With learned potential, on a structure that it relaxed and DFT didn't, we obtain for a (211)-oriented surface of B2 FeSi (slab: large) a MLIP adsorption energy of COOH at the MLIP-relaxed geometry, without DFT relaxation of -0.94 eV, a MLIP adsorption energy of HCOO at the MLIP-relaxed geometry, without DFT relaxation of -1.62 eV and a MLIP adsorption energy difference (COOH minus HCOO) on an MLIP-relaxed structure without DFT relaxation of 0.69 eV.

Calculations on a (0001)-oriented surface of Sn4AuNi11Te8 in P63/mmc with learned potential, on a structure that it relaxed and DFT didn't yield a MLIP adsorption energy of COOH at the MLIP-relaxed geometry, without DFT relaxation of -0.23 eV, a MLIP adsorption energy of HCOO at the MLIP-relaxed geometry, without DFT relaxation of -0.39 eV and a MLIP adsorption energy difference (COOH minus HCOO) on an MLIP-relaxed structure without DFT relaxation of 0.16 eV.

Calculations on the (001) surface of Co2AlGe in Pmma (slab: large) with learned potential, on a structure that it relaxed and DFT didn't yield a MLIP adsorption energy of COOH at the MLIP-relaxed geometry, without DFT relaxation of -0.32 eV, a MLIP adsorption energy of HCOO at the MLIP-relaxed geometry, without DFT relaxation of -0.98 eV and a MLIP adsorption energy difference (COOH minus HCOO) on an MLIP-relaxed structure without DFT relaxation of 0.66 eV.

Calculations on the (0001) surface of Ni3GaTe2 in P63/mmc with learned potential, on a structure that it relaxed and DFT didn't yield a MLIP adsorption energy of COOH at the MLIP-relaxed geometry, without DFT relaxation of 1.14 eV, a MLIP adsorption energy of HCOO at the MLIP-relaxed geometry, without DFT relaxation of 0.82 eV and a MLIP adsorption energy difference (COOH minus HCOO) on an MLIP-relaxed structure without DFT relaxation of 0.31 eV.